AlCl3 adsorbed on the Al/Rh termination of RhAl(110) by r²SCAN+rVV10//rev-vdW-DF2 (remark: the same calculation in rev-vdW-DF2 missed its lab check on binding energies) → Gibbs free energy change on adsorption (harmonic) at 200 °C and 10 Pa -0.90 eV, Gibbs free energy change on adsorption (harmonic) at 300 °C and 10 Pa -0.65 eV, Gibbs free energy change on adsorption (harmonic) at 400 °C and 10 Pa -0.41 eV